Calculated properties

With r2SCAN, we obtain for a Li dopant on a Pt site (LiPt) in orthorhombic PtSi (sublattice concentration 1/16) a lattice parameter a of 5.578 angstrom, a b-axis lattice constant of 3.579 angstrom, a lattice parameter c of 5.999 angstrom, an average nearest-neighbor distance at the 10-coordinate dopant site of 2.625 angstrom and a ΔV_atom/V_atom of -0.686 %.
With r2SCAN, we obtain for PtFe2 (Pnma) a lattice parameter a of 5.299 angstrom, a b-axis lattice constant of 3.793 angstrom and a lattice parameter c of 7.979 angstrom.
Calculations on a Mn dopant on a Ta site (Mn_{Ta}) in V2Ta Laves phase (Fd-3m) (sublattice concentration 1/8) with r2SCAN yield a lattice parameter a of 7.083 angstrom, an average nearest-neighbor distance at the 16-coordinate dopant site of 2.967 angstrom and a ΔV_atom/V_atom of -0.798 %.
With PBEsol, we obtain for InMnNi2 (Fm-3m) a lattice parameter a of 5.959 angstrom, a ρ_calc of 9.013 g/cm^3, a mean nearest-neighbor separation of 2.580 angstrom and a shortest interatomic distance of 2.580 angstrom. When it is measured, a = 6.069 Å (L21, 298 K).
Calculations on a C dopant on a N site (CN) (site 3 of 7) in InSc5YN7 (Cm) (sublattice concentration 1/28) with r2SCAN yield a lattice parameter a of 10.26 angstrom, a b-axis lattice constant of 4.597 angstrom, a lattice parameter c of 7.261 angstrom, an average nearest-neighbor distance at the 6-coordinate dopant site of 2.296 angstrom and a ΔV_atom/V_atom of 0.453 %.
With r2SCAN+D3(BJ), we obtain for C substituting for Ge in orthorhombic CuGeO3 (Pmma) (1 in 6) (remark: not the ground state) a lattice parameter a of 8.219 angstrom, a b-axis lattice constant of 2.882 angstrom, a lattice parameter c of 4.807 angstrom, an average nearest-neighbor distance at the 4-coordinate dopant site of 1.416 angstrom and a ΔV_atom/V_atom of -2.969 %.
Calculations on InSr2SbO6 (C2/m) with r2SCAN yield a lattice parameter a of 9.904 angstrom, a b-axis lattice constant of 5.730 angstrom and a lattice parameter c of 5.787 angstrom.
Calculations on Al2RhZr6 (P-62m) with r2SCAN yield a lattice parameter a of 8.011 angstrom and a lattice parameter c of 3.351 angstrom.